Calculated properties

crystal  symmetry  experimental value  theory  result
AuInI4  C2/c  -  r2SCAN+rVV10  density 5.57 g/cm³; energy above competing phases 61 meV/atom; cohesive energy 2.41 eV/atom
MgCaB2O5  P21/c  -  r2SCAN  density 3.01 g/cm³; energy above competing phases -8 meV/atom; cohesive energy 6.34 eV/atom
AgZn2AlTe4  I-42m  -  r2SCAN  density 5.44 g/cm³; energy above competing phases 5 meV/atom; cohesive energy 2.81 eV/atom
Ba24YSc23O60  Pm  -  r2SCAN  density 5.26 g/cm³; energy above competing phases 22 meV/atom; cohesive energy 6.35 eV/atom
Cs2P3  Fmmm  -  r2SCAN+rVV10  density 3.40 g/cm³; energy above competing phases -59 meV/atom; cohesive energy 3.06 eV/atom
potassium fluorogermanate  P63mc  K2GeF6 (cubic, Fm-3m): density 3.01 g/cm³  r2SCAN  density 3.38 g/cm³; energy above competing phases -64 meV/atom; cohesive energy 4.20 eV/atom
ZrLa4N4  R-3m  -  r2SCAN  density 6.82 g/cm³; energy above competing phases 59 meV/atom; cohesive energy 5.92 eV/atom; states at Fermi level 0.51 per eV per atom
ordered GeSe0.5S0.5  P21/m  -  r2SCAN  density 4.54 g/cm³; energy above competing phases 46 meV/atom; cohesive energy 3.53 eV/atom
Ga3Zr4Ge  Imm2  -  r2SCAN  density 7.04 g/cm³; energy above competing phases 1 meV/atom; cohesive energy 5.18 eV/atom; states at Fermi level 0.49 per eV per atom
Cs3Pd2Hg7  I4/mmm  -  r2SCAN  density 7.77 g/cm³; energy above competing phases 12 meV/atom; cohesive energy 1.42 eV/atom; states at Fermi level 0.33 per eV per atom
SnPb6O8  F-43m  -  r2SCAN  density 7.13 g/cm³; energy above competing phases 80 meV/atom; cohesive energy 4.16 eV/atom
InCu3O6  R-3m  -  r2SCAN  density 4.46 g/cm³; energy above competing phases 228 meV/atom; cohesive energy 3.82 eV/atom